Computed values

DFT (r2SCAN) predicts that O interstitial at the (a+c)-type threading dislocation of mixed character in GaN (#186) (Burgers vector 1/3⟨11-23⟩, line along [0001], glide plane (1-100), lowest core structure found, one defect per 10.4 Å of line) has an O nearest-neighbour distance at the dislocation core (q = +1) of 1.87 Å, a Löwdin atomic charge of O at the dislocation core (defect charge state +1) of -0.70 e, a distance of the lowest-energy site from the dislocation core centre, charge state +1 of 0.9 Å and a ΔV/V (Voronoi) of its most favorable site in the clean core (q = +1) of 2.8 %.
DFT (r2SCAN) predicts that W substituting for Co at the coincidence interface of Si-terminated CoSi2(111) with N-terminated WC-type TaN(0001) (most stable site, one solute atom per 0.86 nm², matched at 7:12 surface cells, rotated by 10.9°, TaN strained by -2.2% and -2.2%) (remark: an idealized interface, with no sites tried inside the TaN; a lower structure may exist; the clean interface may be only metastable) has a smallest W-N spacing around the W solute of 2.04 Å, a smallest W-Si spacing around the W solute of 2.46 Å, an atoms-in-molecules (AIM) charge of the W solute atom of 0.96 e, a Hirshfeld-projected local moment on the W impurity atom of 0.00 μ_B and a Voronoi cell volume of the W solute of 11.5 Å^3.
r²SCAN+rVV10 gives GaEt3 adsorbed on bare Cu2O(111) (coverage 0.81 per nm², intact) (remark: not checked against measurements; partly dissociated, with a bond stretched by over 18%; at best metastable, as a reacted form is lower in r2SCAN+rVV10) an energy of adsorption, negative when adsorption is favorable of -2.05 eV.
DFT (r2SCAN) predicts that cleavage fracture on a (100) plane decorated with Mg_Mo substitutional defects in Mo (#229) (2.52 Mg per nm² or 1 per 4 primitive cells of the plane, neutral cell, cut between atomic planes 1.58 Å apart) (remark: not checked against measurements; r2SCAN probably overstates the clean faces' magnetism) has a change in unrelaxed cleavage energy per Mg atom with respect to the pristine crystal of -2.39 eV, an ideal cleavage strength (rigid separation) of 38.2 GPa and a peak traction change Δσ_max/σ_max,0 relative to the pure crystal of -10.8 %.
PBEsol ΔSCF on r²SCAN+rVV10 geometries predicts that an O atom (in C4H10AlO; bonded to C and Al; accepting an H bond from O) of the adsorbed product of the step O-H* + AlMe2(OiPr) → O-AlMe(OiPr)* + CH4 on hydroxylated wurtzite ZnO(10-10) with 3.0 on-top OH, 3.0 μ-OH and 3.0 H2O per square nanometre (coverage 0.75 per nm²) (remark: not checked against measurements; the product may have lower forms) has an O 1s XPS chemical shift vs. the O atom bonded to C and Al in gas-phase dimethylaluminium isopropoxide (DMAI) of -1.05 eV.
r²SCAN on r²SCAN+rVV10 geometries predicts that an N atom (in C9H24N3Zr; bonded to 2 C and Zr; N-C 1.45 to 1.46 Å, N-Zr 2.07 Å) of the adsorbed product of the step O-H* + Zr(NEtMe)4 → O-Zr(NEtMe)3* + HNEtMe on a-Ta2O5 (4.7 OH/nm²) (coverage 0.79 per nm²) (remark: one small patch, and a learned potential made the glass; the surface is metastable, as it has a lower form; the product may have lower forms) has a N Bader charge (ground state) of -1.29 e, a Bader charge of N with the core hole (hole charge included) of -1.20 e and an extra electrons in the adsorbate's Bader volumes with the core hole relative to the ground state (overestimate of charge transfer) of 0.13.
HSE06 on r²SCAN geometries predicts that an O atom (bonded to 1 In and 3 Ga; to 1 In and 2 Ga without the defect; 3.33 Å from the defect) at an O vacancy (charge +2; the missing O was bonded to 3 Ga; nearest metals Ga at 1.9 Å, Ga at 2.2 Å, Ga at 2.6 Å, In at 2.8 Å and Ga at 3.1 Å) in amorphous ternary oxide containing indium and gallium in a mole ratio of 1 to 2 (remark: such values missed their lab check; a learned potential made the glass; includes a lasting rearrangement of the glass; the sign means little, as η is near 1) has a ¹⁷O QCC (C_Q) of -1.85 MHz.
harmonic transition-state theory on RPBE//rev-vdW-DF2 gives the reaction Ir(cod)(Cp)* → Ir(cyclo[CCH2CH2CHCHCH2CH2CH])(Cp)* + H* on Ir(211) precovered with 1.6 (Cp) per nm² (1.82 nm² cell, cod: 1,5-cyclooctadiene) (remark: the barrier may be far too high, as the path may not begin at the reactant's lowest pose; any barrier to entering the layer is left out; may be too fast, as any rise to the separated fragments isn't counted) a decadic logarithm of the reactive sticking coefficient at 300 °C in the absence of blocking by the layer of -14.7.
r²SCAN+rVV10 on rev-vdW-DF2 geometries predicts that an ordered monolayer of the phosphonic acid C12H11O3P (R-PO(OH)2 → RPO3H* + H*, R = biphenyl-4-yl, H* on a surface anion) on bare monoclinic ZrO2(-111) (4.51 molecules per nm², 2 per cell) (remark: this kind of calculation missed its lab check; such changes were mostly too negative; a proton has passed between the heads, so the equation gives their average form) has a work function change upon coating (vacuum level shift, no band bending) of -1.31 eV.
DFT (r2SCAN) predicts that a Ga atom (bonded to 6 O; 3.93 Å from the defect) at an O vacancy (charge +2; the missing O was bonded to 3 Ga; nearest metals Ga at 1.6 Å, Ga at 2.0 Å, Ga at 2.1 Å, In at 2.9 Å and Ga at 3.6 Å) in amorphous ternary oxide containing indium and gallium in a mole ratio of 1 to 5 (remark: not checked against measurements; a learned potential made the glass; without the cell's charged background, about 0.2 eV higher per unit of positive charge; with the core hole its sign may differ) has a Ga 1s BE shift (initial state only) vs. mean Ga BE of the defect-free film of 0.26 eV and an initial-state Ga 1s core-level binding energy shift relative to the same atom in the defect-free structure of 0.21 eV.
hybrid DFT (HSE06) gives Re replacing Hf in CdI2-type HfS2 (remark: spin-orbit coupling matters here, and is left out; less sure for a partly filled d or f shell) an acceptor ionization energy (−/0) of 1.56 eV and an E_CBM - E(−/0) of 0.31 eV.
PBEsol on r²SCAN+rVV10 geometries gives a free-standing (-111) film of 6 cation layers cut from monoclinic (P21/c) HfO2 (with 2 H2O taken up on each face, doped with 1 Al for Hf and 1 interstitial H per 44 Å² cell, dopants in the middle layers) (remark: not checked against measurements) an Al dopant formation energy with α-Al2O3 and H2O as sources and monoclinic HfO2 as sink of 1.015 eV per Al.